DFT results

Task: estimate the r2SCAN meta-GGA result for an O atom (bonded to 2 Ga and 1 Zn; 3.20 Å from the defect) at an O vacancy (charge 0; the missing O was bonded to 1 Ga and 2 Zn; nearest metals Zn at 1.8 Å, Zn at 2.4 Å, Ga at 3.5 Å, Zn at 3.6 Å and Zn at 3.6 Å) in amorphous form of InGaZnO$_4$ (remark: such values missed their lab check; a learned potential made the glass; it may ionize in a larger cell; includes a lasting rearrangement of the glass).
Answer: ¹⁷O quadrupole coupling C_Q (eQV_zz/h) 4.49 MHz and electric-field-gradient (EFG) asymmetry η 0.79